formula, symmetry, system, theory, remark, result
AsSe2, C2/m, "sheet, 3 layers", DFT (LDA), -, calculated band-gap energy 0.64 eV
Cu4TeSe5, "Pmmn, orthorhombic", "I atom occupying a Se lattice site (next to 4 Cu), 1 out of 20", DFT-r2SCAN, -, unit-cell edge length a 7.766 Å; cell length b 8.351 Å; unit-cell parameter c 6.604 Å; average nearest-neighbor distance at the 4-coordinate dopant site 2.668 Å; ΔV/V (per-atom volumes) 2.146 %
In2Se2S3, "C2/m, monoclinic", -, r2SCAN+D3(BJ), -, Se–neighbour distance averaged over the 3 closest atoms 2.569 Å; S–neighbour distance averaged over the 3 closest atoms 2.550 Å
RhAl3, "P4_2/mnm, tetragonal", "Ge atom occupying an Al lattice site (2-fold site), 1 out of 24", BEEF-vdW, doubtful: it includes the strain energy of another functional's geometry, substitution energy E_sub 0.93 eV